{"formula": "gas-phase dissociation SePhCl⁺ → SeCl⁺ + Ph", "xc": "ωB97M-V//ωB97X-D3(BJ)", "remark": "not checked against measurements", "D(0 K) [eV]": 4.24}
{"formula": "the gas-phase dissociation LaCl3(thf)⁺ → LaCl3⁺ + THF", "case": "thf: tetrahydrofuran", "xc": "ωB97M-V//ωB97X-D3(BJ)", "remark": "not checked against measurements", "D(0 K) [eV]": 2.02}
{"formula": "gas-phase dissociation WCl5(thf)⁺ → WCl5⁺ + THF", "case": "thf: tetrahydrofuran", "xc": "ωB97M-V//ωB97X-D3(BJ)", "remark": "not checked against measurements; far from the other functionals", "D(0 K) [eV]": 1.80}
{"formula": "the gas-phase dissociation Hf(NMe2)3(OSiH3)⁺ → Hf(NMe2)3⁺ + SiH3O", "xc": "ωB97M-V//ωB97X-D3(BJ)", "remark": "not checked against measurements", "D(0 K) [eV]": 4.25}
{"formula": "the gas-phase dissociation Se(NHMe)(NEtMe)⁺ → Se(NHMe) + NEtMe⁺ (rearranged)", "xc": "ωB97M-V//ωB97X-D3(BJ)", "remark": "not checked against measurements; the ion is at best metastable", "D(0 K) [eV]": -0.22}
{"formula": "the gas-phase dissociation As(OH)(OiPr)2⁺ → As(OiPr)2⁺ + OH", "xc": "ωB97M-V//ωB97X-D3(BJ)", "remark": "not checked against measurements", "D(0 K) [eV]": 1.55}
{"formula": "gas-phase dissociation Ni(OH)(dmamp)⁻ → Ni(dmamp)⁻ + OH", "case": "dmamp: 1-dimethylamino-2-methyl-2-propoxo", "xc": "ωB97M-V//ωB97X-D3(BJ)", "remark": "not checked against measurements; a ground state's spin is unsure", "D(0 K) [eV]": 4.51}
{"formula": "the gas-phase dissociation Se(NH2)(NEt2)⁺ → Se(NEt2) + NH2⁺", "xc": "ωB97M-V//ωB97X-D3(BJ)", "remark": "not checked against measurements; the ion is at best metastable", "D(0 K) [eV]": 6.06}
{"formula": "gas-phase dissociation Cu(nacnac)(OH2)⁻ (in loosely held pieces) → Cu(OH2) + nacnac⁻", "case": "nacnac: N,N'-dimethyl-2,4-pentanediiminato", "xc": "ωB97M-V//ωB97X-D3(BJ)", "remark": "not checked against measurements; the ion is at best metastable; a dipole-bound anion wouldn't show in this basis", "D(0 K) [eV]": 1.83}
{"formula": "gas-phase dissociation YCl2(NMe2)⁺ → YCl2 + NMe2⁺ (rearranged)", "xc": "ωB97M-V//ωB97X-D3(BJ)", "remark": "not checked against measurements", "D(0 K) [eV]": 1.67}
{"formula": "gas-phase dissociation MnCp(CO)(NH3)⁺ → MnCp(CO) + NH3⁺", "xc": "ωB97M-V//ωB97X-D3(BJ)", "remark": "not checked against measurements; a ground state's spin is unsure", "D(0 K) [eV]": 5.38}
{"formula": "gas-phase dissociation Ge(OH)(iPr-amd)⁺ → Ge(iPr-amd) + OH⁺", "case": "iPr-amd: N,N'-diisopropylacetamidinato", "xc": "ωB97M-V//ωB97X-D3(BJ)", "remark": "not checked against measurements", "D(0 K) [eV]": 9.79}
{"formula": "gas-phase dissociation MnCp(CO)2(PH3)⁺ → MnCp(CO)(PH3) + CO⁺", "xc": "ωB97M-V//ωB97X-D3(BJ)", "remark": "not checked against measurements; the double hybrid and the other functionals disagree; a ground state's spin is unsure", "D(0 K) [eV]": 9.27}